wurtzite ZnO [P63mc], Ag on Zn's site next to N on O's site, charge +1, spin 1/2, about Cs symmetry, nucleus: Zn with 3 O at 1.94 to 1.96 Å, 3.09 Å from the atom with the most spin, mean of 2 alike by PBEsol on HSE06 geometries (remark: this charge is never the stable one; the ground state is unsure; the isotropic part lacks core polarization) => isotropic hyperfine coupling constant of ⁶⁷Zn -16.7 MHz, ⁶⁷Zn anisotropic hyperfine constant b (A∥ = a + 2b) -1.13 MHz